Simulation summary

According to r2SCAN+rVV10 on r2SCAN geometries, cleavage along the (001) plane of silicon(IV) oxide (SiO₂) (#136) (rutile structure, cleaved between atomic layers 1.33 Å apart, both surfaces terminated by Si and O) (remark: not checked against measurements) has a rigid work of separation (both faces together, unrelaxed) of 10.14 J/m² and a peak traction (in rigid separation, estimated at r2SCAN's peak opening) of 79.6 GPa.